Simulation summary

Within r2SCAN+rVV10, CdHg₂Te₂S (space group No. 36) is found to have a net moment of 0.0 μB/atom. Ti₂HfO₅ (space group No. 63) was studied in r2SCAN+U, where its net moment equals 0.0 μB/atom.